Calculated properties

Compound, Space group, Case, Theory, Remark, Result
In₃Zr₃Sc, P6₃/m, -, DFT (r2SCAN), -, formation energy -0.3 eV atom⁻¹
Ti₂TaHfSe₈, Cm, -, r2SCAN+D3(BJ), -, unit-cell edge length a 13.78 Å; cell parameter along the b axis 3.580 Å; unit-cell edge length c 12.41 Å
CoFeAs₄, P2/m, "arsenic-site lead (Pb_As) (next to 1 As, 2 Co and 1 Fe), 1 in 16", DFT (r2SCAN), doubtful, spin polarization near the Fermi level -5.77 %; net spin magnetisation per cell 3.005 Bohr magnetons; highest spin magnetic moment among all atomic sites 1.964 Bohr magnetons
silver aluminate, Pna2₁, "aluminum-site boron (B_Al), 1 in 8", vdW-DF-cx, doubtful: it includes the strain energy of another functional's geometry, substitution energy 1.4 eV
Cu₂Pt₉Ta, P4/mmm, "neutral platinum vacancy (V_Pt) (site 1 of 4), 24-atom cell", SOGGA, -, mean density of states in a window of roughly ±0.4 eV centred on EF 0.891 states/eV per atom
TaNb2Mn3, P4/mmm, "(110) surface, 6.4 Å film", DFT (r2SCAN), -, E_surf 2.5 J/m^2
Al₂Cu₉Sc, C2/m, "neutral copper vacancy (V_Cu) (7-fold site), 36-atom cell, from the pure elements", DFT (r2SCAN), doubtful: a label or description may not fit the structure that was computed, formation enthalpy 0.4 eV
Al₈GaIn₃As₁₂, Cm, -, PET-OMAD-S (machine-learned potential), -, polycrystalline shear modulus in the Voigt-Reuss-Hill approximation 32.17 GPa; E_VRH 82.47 GPa; maximum zone-centre vibrational frequency of the computational cell 350.6 cm-1; ΔE_mix vs. Imm2 InAl₂As₃ and Imm2 GaAl₂As₃ 1.907 meV/atom; Poisson's ratio νH in the Hill approximation 0.282; empirically estimated Vickers hardness 4.858 GPa
SnNb₂Te₆, C2/m, -, r2SCAN+rVV10, -, crystal density 6.798 g cm⁻³; mean distance to the closest neighbouring atom 2.824 Å; unit-cell edge length a 17.81 Å; cell parameter along the b axis 3.757 Å; unit-cell edge length c 8.098 Å; angle β between the conventional lattice vectors a and c 105.3 degrees
Pd2P, Fm-3m, "(111) surface, 19.6 Å film", AM05, -, E_vac − EF 4.3 eV
Pt₂SrGe (11-20), P6₃/mmc, 10.8 Å film, DFT (PBEsol), doubtful, mean density of states in a window of roughly ±0.2 eV centred on EF 0.402 states/eV per atom
In2Ga2SeTe3, P3m1, "neutral Te vacancy (site 1 of 3), 32-atom cell, from the pure elements", DFT (LDA), doubtful: it includes the strain energy of another functional's geometry, formation enthalpy 2.2 eV